Calculated properties

Task: estimate the rev-vdW-DF2//r²SCAN+rVV10 result for the reaction O-H* + O-InMe2* → (O)2InMe* + CH4 (later ligand exchange; following O-H* + InMe3 → O-InMe2* + CH4; the grafted In is bonded to one O of the surface) on amorphous SiO2 with 4.1 OH per nm² (1.45 nm² cell) (remark: r2SCAN+rVV10 missed its lab check on barriers; one patch of a glass that a learned potential made).
Answer: E_a 1.03 eV and reverse barrier from the adsorbed products 0.98 eV

Task: estimate the rev-vdW-DF2//r²SCAN+rVV10 result for the reaction PH3(g) → PH2* + H* (dissociative adsorption) at the two atoms of the upper terrace's last dimer (bare Si and bare Si) on clean Si(001)-2×1 with rebonded SB steps (4.73 nm² cell) (remark: r2SCAN+rVV10 missed its lab check on barriers; a bare dimer is flat rather than buckled in some state; the steps were kept buckled, though a level form with spins is lower in some methods).
Answer: ΔE‡ (from the adsorbed state) 0.77 eV and saddle-point energy relative to the separated reactants -0.34 eV